Computed values

A substitutional Zr impurity at the Al site in alpha-Al2O3 (total magnetization (μB): 0 for q = +1, 1 for q = 0) was studied in r2SCAN + one-dimensional multiphonon theory with HSE06 coupling (remark: other routes probably dominate; depends on where the coupling is taken; such values missed their lab check badly, and real capture can be far faster), where its electron capture cross-section σ_n at 300 K via direct multiphonon emission, defect charge q = +1 before capture equals 4.6e-15 cm².
Within B3LYP-D4/C-PCM with no outer waters, [Hf(C7H4O3)(H2O)6]²⁺(aq) (square antiprismatic, singlet, ligand bound by 1 carboxyl O and 1 phenolic O; ligand, in any protonation state: salicylate) is found to have a bond length Hf–O(phenolic) of 2.018 Å, a Hf–O coordination distance for the bound carboxyl group of 2.091 Å, a shortest hafnium–water bond length of 2.243 Å and a longest Hf–O(aqua) distance of 2.346 Å.
the gas-phase dissociative ionization e⁻ + SnF(hmds) → Sn(hmds) + F⁺ + 2 e⁻ (hmds: bis(trimethylsilyl)amido) was studied in B2GP-PLYP-D3(BJ)//ωB97X-D3(BJ) (remark: not checked against measurements), where its thermodynamic threshold energy at 0 K equals 22.60 eV.
A Cl atom (in Cl3Si; bonded to Si; Cl-Si 2.02 Å) of the adsorbed product of the step Si2Cl6 → SiCl3* + SiCl3* (SiCl3 = trichlorosilyl) on Ru(0001), with a quarter layer of O in hcp hollows (2×2) (coverage 0.99 per nm²) was studied in r2SCAN on r2SCAN+rVV10 geometries (remark: the product may have lower forms), where its ground-state partial charge on Cl from Bader analysis equals -0.73 e, its Cl Bader charge (core-hole state, incl. hole charge) equals -0.04 e and its screening electrons gained by the adsorbate with the core hole (Bader count, which overstates charge transfer) equals 0.66.
BAs (F-43m) at 3.12% S occupancy of the As site (1.1×10²¹ S atoms per cm³) (regularly spaced neutral dopants, constrained to the pristine r2SCAN cell, no SO coupling) was studied in HSE06 on r2SCAN geometries (remark: this method missed its lab check), where its calculated change in the gap between the host-like VBM and CBM on doping equals -0.030 eV.
Within RPBE//r2SCAN+rVV10, the etch step *GaF + HF(g) → *GaF-F + H (on 1 As) (HF splitting its H-F bond; once the site has reacted with 1 HF) on (110) face of GaAs with no preadsorbed species (simulation box with 1.35 nm² in-plane area) (remark: not checked against measurements; a higher saddle may lie on the way; the saddle covers only a later part of the step) is found to have an E_act (adsorbed reactants → TS) of 0.69 eV and a transition-state energy relative to the separated reactants of 0.26 eV.
the abstraction SiCl(CH3)3(g) + CH3(g) → SiCl(CH2)(CH3)2(g) + CH4(g) was studied in transition-state theory with Eckart tunneling on ωB97M-V//ωB97X-D3(BJ), where its log₁₀[k_∞(100 °C)/(cm³ molec⁻¹ s⁻¹)] equals -19.0, its log₁₀[k_∞(200 °C)/(cm³ molec⁻¹ s⁻¹)] equals -17.8, its log₁₀[k_∞(300 °C)/(cm³ molec⁻¹ s⁻¹)] equals -17.0 and its log₁₀[k_∞(400 °C)/(cm³ molec⁻¹ s⁻¹)] equals -16.4.
Within RPBE on rescaled rev-vdW-DF2 geometries, a layer of atomic F on the Pd(111) surface (10.1 F atoms/nm²) (remark: the same calculation in rev-vdW-DF2 missed its lab check on pure metals; metastable, as a structure with a displaced host atom lies lower) is found to have a mean adsorption energy per F atom, F taken from gaseous HF minus ½ H2, negative if exothermic of 1.06 eV.
Within r2SCAN+rVV10, an N atom (bonded to 2 C and Si, and to Zn of the surface) of intact adsorbed SiMe3(NMe2) on fluorinated wurtzite ZnO(10-10), with 11.9 F per nm² (coverage 0.75 per nm²) (remark: the surface is metastable, as it has a lower form; a bond of the surface opens) is found to have a nitrogen–carbon bond length of 1.49 Å, a nitrogen–silicon bond length of 1.83 Å, a nitrogen–zinc bond distance to the surface of 2.02 Å and a z coordinate relative to the highest non-hydrogen atom of the slab without adsorbate of 1.9 Å.
The reaction Ge-Se + H2O → Ge-OH + H-Se of one molecule with one Ge-Se bond in amorphous phase of GeSe (at a typical bond of length 2.37 Å, where the Ge under attack has 2 Se and 2 Ge neighbors and the departing Se has 2 Ge, at 107° to the bond) was studied in r2SCAN on r2SCAN+rVV10 geometries (remark: not checked against measurements; a learned potential made the glass; other bonds change too), where its energy of the molecular precursor state relative to the gas-phase molecule plus the empty glass equals 0.70 eV.
Within PBEsol on r2SCAN geometries, Zn on Ru's site in amorphous Ru50Ti50 (mean over sites) (remark: the same calculation in r2SCAN missed its lab check; a learned potential made the glass; sites were chosen for an easy hop of the host's atom) is found to have a vacancy-hop activation energy relative to Ru self-diffusion (migration barrier difference minus binding energy) of -0.17 eV.
Within r2SCAN on r2SCAN+rVV10 geometries, an N atom (in C2H6N; bonded to 2 C, and to 2 Ta of the surface) of the adsorbed product of the step Ti(NMe2)4 → Ti(NMe2)3* + NMe2* on clean Ta(110) (θ = 0.81 nm⁻²) (remark: the product may have lower forms) is found to have a ground-state partial charge on N from Bader analysis of -1.30 e, a N Bader charge (core-hole state, incl. hole charge) of -1.23 e and a screening electrons gained by the adsorbate with the core hole (Bader count, which overstates charge transfer) of 0.55.
Within LC-ωPBE-D3(BJ)/SMD//B3LYP-D4 with no outer waters, the solution-phase equilibrium C3H2O4²⁻ + [Ge(H2O)4]²⁺ ⇌ [Ge(C3H2O4)(H2O)]⁰ + 3 H2O (solvent: water) (ligand, in any protonation state: malonate) (remark: the same calculation in ωB97M-V/SMD missed its lab check; the method's mean absolute error on like measurements is 10.4 log units) is found to have a log₁₀ K_bind (25 °C) of 30.5.
an Al vacancy near the interface of SiO2 on the polar faces of Al0.25Ga0.75N (3.1 Å into the Al0.25Ga0.75N from interface 1, the metal face, (0001), of Al0.25Ga0.75N against SiO2, at a site bonded to 4 N) was studied in HSE (remark: one site in one model; not converged with the cell's size; this method missed its lab check), where its trap energy E_T − E_V for the -1/-2 transition, with respect to the Al0.25Ga0.75N valence band equals 1.87 eV, its (-1/-2) charge transition level below the CBM of Al0.25Ga0.75N equals 1.85 eV, its defect level (-1/-2) above E_V of a-SiO2 equals 2.81 eV and its depth of the (-1/-2) defect level below the conduction band edge of amorphous SiO2 equals 4.66 eV.
Within ωB97M-V/C-PCM//B3LYP-D4, Hf–N bond scission in Hf(OH)3-NH2 (oxidized Hf nitride surface cluster) by aqueous HF in the presence of H3O⁺ (3 additional explicit water molecules, 1 M preassociated etchant, incoming ligand binds to the metal first) (remark: this method missed its lab check; includes the metal's uptake of water; the metal may hold too few waters) is found to have a ΔG(separated reactants → reactant complex) at 25 °C of -192.7 kJ mol⁻¹, a G_rel of the 1st TS (forming Hf–F bond, 25 °C, zero at separated reactants) of -150.8 kJ mol⁻¹, a G(intermediate) − G(separated reactants) at 25 °C (bond intact, new non-aqua ligand on the metal) of -229.8 kJ mol⁻¹, a Gibbs free energy of TS2 (Hf–N bond cleavage) relative to the separated reactants at 25 °C of -186.0 kJ mol⁻¹ and a relative free energy of the product complex (PC) at 25 °C, with the sum of the isolated reactants set to zero of -241.8 kJ mol⁻¹.
C2H6 on the α-cristobalite SiO2(101) facet with 4.9 F atoms per nm² (coverage 0.61 × 10¹⁴ cm⁻², molecular state) was studied in r2SCAN+rVV10, where its E_def(surface) equals 0.00 eV, its adsorbate distortion energy equals 0.00 eV, its adsorbate-surface interaction energy relative to the deformed fragments equals -0.24 eV and its ΔE_c,nl on adsorption (nonlocal dispersion term) equals -0.15 eV.
Within r²SCAN, interstitial H near the Si3N4/Si(111) interface (amorphous Si3N4 layer, 0.6 Å away from interface 1, bonded to 1 nitrogen when the charge is +1 and to 1 silicon when it is -1) (remark: one site in one model; one charge is only metastable; the glass itself may hold the carrier; its depth differs with its charge; the same calculation in HSE06 missed its lab check) is found to have an E_t − E_v (+1/-1), Si of 1.41 eV.
Within r²SCAN, an interfacial Si dangling bond with two Si and one Ge neighbours at HfO2/SiO2 on Si0.5Ge0.5(001) coherently strained to Si (0.5 Å into the Si0.5Ge0.5 from interface 1, the upper (001) face of Si0.5Ge0.5 against SiO2, total charge 0, reaction: Si• + H2 → Si-H + H) (remark: one path at one site in one model; the bonds that change differ from those named; the same calculation in HSE06 missed its lab check) is found to have a reaction energy at infinite separation of reactants and products of 1.20 eV.
The ligand transfer F* + TiCl4 → Cl* + TiFCl3, which hands Cl to a top Hf atom (originally bonded to 6 F) on amorphous-phase HfF4 (periodic surface cell, 1.39 nm² in area) was studied in transition-state theory on r2SCAN+rVV10 (remark: this method missed its lab check on barriers; a higher saddle may lie on the way; a lower path may exist; one site of one small amorphous model; the products lie above the transition state), where its log10 of the surface reaction rate constant in s⁻¹ at 150 °C, from the adsorbed state equals 10.3, its log10 of the surface reaction rate constant in s⁻¹ at 250 °C, from the adsorbed state equals 10.7 and its log10 of the surface reaction rate constant in s⁻¹ at 350 °C, from the adsorbed state equals 10.9.
A substitutional Ir impurity at the Si site in zinc-blende GeSi (an ordered alloy, charge 0, spin 1/2, about C3v symmetry, nucleus: Ge with 4 Si at 2.40 Å, 5.99 Å from the atom with the most spin, mean of 3 alike) was studied in HSE, where its site spin magnetisation (Voronoi-cell integration) equals 0.021 electrons, its local s-channel spin population (PAW-sphere projection) equals 0.003 electrons, its PAW-sphere p spin population of the atom equals 0.012 electrons and its N_d↑ − N_d↓ in the atom's PAW sphere equals 0.001 electrons.
A surface Si atom (bonded to 3 N, and to Cl of the adsorbate; 0.4 Å below the adsorbate-free surface's top heavy atom) beside intact adsorbed SiHCl3 on bare (0001)-oriented β-Si3N4 surface (θ = 0.67 nm⁻²) was studied in r2SCAN ΔSCF on r2SCAN+rVV10 geometries (remark: its lab check passed, but had no case like this; the surface is metastable, as it has a lower form; at best metastable, as a reacted form is lower), where its Si 2p3/2 core ionization energy (relative to the vacuum level of the surface with no adsorbate, calibrated using one experimental peak) equals 108.34 eV, its Si 2p3/2 chemical shift referenced to the substrate's own Si 2p3/2 line equals 1.53 eV, its initial-state Si 2p3/2 chemical shift referenced to the substrate signal equals 1.61 eV and its ΔBE_final(Si 2p3/2) vs. substrate peak equals -0.08 eV.
Within GGA-PBEsol, CSi (F-43m, no. 216) (compressive loading in the [110] direction, uniaxial stress state) is found to have a compressive true stress σ_true at 12% compressive strain of 74.4 GPa.
Within HSE, a substitutional Os impurity at the Sn site in tetragonal rutile O2Sn (charge +3, spin 1/2, about D2h symmetry, nucleus: O with 3 Sn at 2.04 to 2.12 Å, 3.76 Å from the atom with the most spin, mean of 4 alike) is found to have a PAW-sphere p spin population of the atom of 0.016 electrons.
Within PBEsol on HSE06 geometries, a vacancy–Zr defect pair (Va_O–Zr_La) in A-type La2O3 (charge 0, spin 1/2, on the O site with 4 La at a mean 2.39 Å, about Cs symmetry, nucleus: O with 1 Zr at 2.06 Å and 3 La at 2.37 to 2.46 Å, 2.06 Å from the atom with the most spin, mean of 2 alike) (remark: this charge is never the stable one) is found to have an isotropic part of the ¹⁷O hyperfine tensor of -0.03 MHz, an anisotropic ¹⁷O hyperfine coupling constant b (A∥ = a + 2b) of -3.39 MHz and a site spin magnetisation (Voronoi-cell integration) of 0.049 electrons.